Simulation summary

Within mBEEF, Sb2 Te3 Y2 in R-3m (remark: doubtful: it includes the strain energy of another functional's geometry) is found to have a formation energy of -0.29 eV per atom.